Computed values

Compound	Space group	Theory	Remark	Result
Ti2VAl	Cmcm	DFT (r2SCAN)	-	largest site-resolved magnetic moment 1.94 Bohr magnetons; volume magnetization μ0M 0.34 T; magnitude of the spin polarization at the Fermi level 59 %; energy of the lowest non-ferromagnetic order relative to the ferromagnetic state 40 meV per magnetic atom
FeNiSi	Pnma	DFT (PBEsol)	the magnetic order is undecided	largest site-resolved magnetic moment 0.34 Bohr magnetons; volume magnetization μ0M 0.00 T; magnitude of the spin polarization at the Fermi level 0.00 %; energy of the lowest non-ferromagnetic order relative to the ferromagnetic state -1 meV per magnetic atom
rhombohedral CrCu4Se5	R3m	r2SCAN+rVV10	the magnetic order is undecided	largest site-resolved magnetic moment 2.91 Bohr magnetons; volume magnetization μ0M 0.16 T; magnitude of the spin polarization at the Fermi level 12 %; energy of the lowest non-ferromagnetic order relative to the ferromagnetic state 0.0 meV per magnetic atom
orthorhombic CoRu2S6	Pca21	r2SCAN+rVV10	the magnetic order is undecided	largest site-resolved magnetic moment 1.08 Bohr magnetons; volume magnetization μ0M 0.09 T; magnitude of the spin polarization at the Fermi level 94 %; energy of the lowest non-ferromagnetic order relative to the ferromagnetic state 0.0 meV per magnetic atom
orthorhombic AuGaTi2	Cmcm	DFT (r2SCAN)	-	largest site-resolved magnetic moment 1.01 Bohr magnetons; volume magnetization μ0M 0.00 T; magnitude of the spin polarization at the Fermi level 0.00 %; energy of the lowest non-ferromagnetic order relative to the ferromagnetic state -13 meV per magnetic atom
LiMnCuGa	F-43m	DFT (r2SCAN)	-	largest site-resolved magnetic moment 3.94 Bohr magnetons; volume magnetization μ0M 0.89 T; magnitude of the spin polarization at the Fermi level 52 %; energy of the lowest non-ferromagnetic order relative to the ferromagnetic state 120 meV per magnetic atom
MgCrP4O12	C2/c	r2SCAN+U	the magnetic order is undecided	largest site-resolved magnetic moment 3.15 Bohr magnetons; volume magnetization μ0M 0.21 T; energy of the lowest non-ferromagnetic order relative to the ferromagnetic state 0.0 meV per magnetic atom
trigonal Cl6Cu2Re	P-3	r2SCAN+rVV10	-	largest site-resolved magnetic moment 1.71 Bohr magnetons; volume magnetization μ0M 0.00 T; energy of the lowest non-ferromagnetic order relative to the ferromagnetic state -28 meV per magnetic atom
Cr3Mn2	P-421m	r2SCAN+rVV10	-	largest site-resolved magnetic moment 3.47 Bohr magnetons; volume magnetization μ0M 0.25 T; magnitude of the spin polarization at the Fermi level 14 %
orthorhombic I6Mn2V	Pnnm	r2SCAN+U+rVV10	-	largest site-resolved magnetic moment 4.60 Bohr magnetons; volume magnetization μ0M 0.00 T; energy of the lowest non-ferromagnetic order relative to the ferromagnetic state -9 meV per magnetic atom
orthorhombic AlBMnO5	Cmc21	r2SCAN+U	the magnetic order is undecided	largest site-resolved magnetic moment 2.63 Bohr magnetons; volume magnetization μ0M 0.48 T; energy of the lowest non-ferromagnetic order relative to the ferromagnetic state 0.0 meV per magnetic atom
orthorhombic Cr2VW	Cmmm	DFT (r2SCAN)	-	largest site-resolved magnetic moment 1.86 Bohr magnetons; volume magnetization μ0M 0.00 T; magnitude of the spin polarization at the Fermi level 0.00 %; energy of the lowest non-ferromagnetic order relative to the ferromagnetic state -60 meV per magnetic atom
tetragonal Cr2Ir3Ti	P42/mcm	DFT (r2SCAN)	-	largest site-resolved magnetic moment 2.67 Bohr magnetons; volume magnetization μ0M 0.00 T; magnitude of the spin polarization at the Fermi level 0.00 %
tetragonal Ca3Sc	P4/nmm	DFT (r2SCAN)	-	largest site-resolved magnetic moment 0.07 Bohr magnetons; volume magnetization μ0M 0.01 T; magnitude of the spin polarization at the Fermi level 3 %
orthorhombic N3VW	Fddd	DFT (r2SCAN)	the magnetic order is undecided	largest site-resolved magnetic moment 0.14 Bohr magnetons; volume magnetization μ0M 0.04 T; magnitude of the spin polarization at the Fermi level 29 %; energy of the lowest non-ferromagnetic order relative to the ferromagnetic state 0.0 meV per magnetic atom
OsNbO4	Pca21	DFT (r2SCAN)	-	largest site-resolved magnetic moment 0.37 Bohr magnetons; volume magnetization μ0M 0.00 T; energy of the lowest non-ferromagnetic order relative to the ferromagnetic state -31.2 meV per magnetic atom
monoclinic C3Co2La3	P21/c	DFT (r2SCAN)	-	largest site-resolved magnetic moment 0.72 Bohr magnetons; volume magnetization μ0M 0.00 T; magnitude of the spin polarization at the Fermi level 0.00 %; energy of the lowest non-ferromagnetic order relative to the ferromagnetic state -13 meV per magnetic atom
Ba4Ru3O12	R-3m	DFT (r2SCAN)	the magnetic order is undecided	largest site-resolved magnetic moment 1.41 Bohr magnetons; volume magnetization μ0M 0.09 T; magnitude of the spin polarization at the Fermi level 100 %; energy of the lowest non-ferromagnetic order relative to the ferromagnetic state -85 meV per magnetic atom
hexagonal CoFeGaIn2O7	P63mc	r2SCAN+U	-	largest site-resolved magnetic moment 3.83 Bohr magnetons; volume magnetization μ0M 0.00 T; energy of the lowest non-ferromagnetic order relative to the ferromagnetic state -113 meV per magnetic atom
Mg7NiMn6O14	R-3	hybrid DFT (HSE06)	-	largest site-resolved magnetic moment 4.24 Bohr magnetons; volume magnetization μ0M 0.00 T; energy of the lowest non-ferromagnetic order relative to the ferromagnetic state -40 meV per magnetic atom
orthorhombic B2Ti3	Cmmm	DFT (r2SCAN)	the magnetic order is undecided	largest site-resolved magnetic moment 0.24 Bohr magnetons; volume magnetization μ0M 0.00 T; magnitude of the spin polarization at the Fermi level 0.00 %; energy of the lowest non-ferromagnetic order relative to the ferromagnetic state -1 meV per magnetic atom
orthorhombic BaSb2V2	Pnma	DFT (r2SCAN)	-	largest site-resolved magnetic moment 2.61 Bohr magnetons; volume magnetization μ0M 0.49 T; magnitude of the spin polarization at the Fermi level 100 %; energy of the lowest non-ferromagnetic order relative to the ferromagnetic state 64 meV per magnetic atom
monoclinic CuF12MnNa4Ni2	Cc	DFT (r2SCAN)	-	largest site-resolved magnetic moment 4.05 Bohr magnetons; volume magnetization μ0M 0.00 T; energy of the lowest non-ferromagnetic order relative to the ferromagnetic state -35 meV per magnetic atom
monoclinic Ag2Cl7Sc	C2/c	r2SCAN+rVV10	-	largest site-resolved magnetic moment 0.29 Bohr magnetons; volume magnetization μ0M 0.00 T; energy of the lowest non-ferromagnetic order relative to the ferromagnetic state -20 meV per magnetic atom